We ran HSE06 on r2SCAN geometries on an In atom (bonded to 6 O; 3.81 Å from the defect) at an O vacancy with one H 2.7 Å away (charge -1; as H on metal; the missing O was bonded to 1 In, 1 Ga and 1 Zn; the metals nearest to the vacant site are Ga at 1.6 Å, Zn at 1.7 Å, In at 2.3 Å, Zn at 3.2 Å and Zn at 3.7 Å) in amorphous InGaZnO_x (In/Ga/Zn molar ratio 5/1/6) (remark: such values missed their lab check, which had only other elements; a learned potential made the glass; it may ionize in a larger cell; metals trap two of the electrons, and in HSE06 such forms are almost never as stable as charge +1) and found that its quadrupole coupling C_Q of ¹¹⁵In is -163 MHz.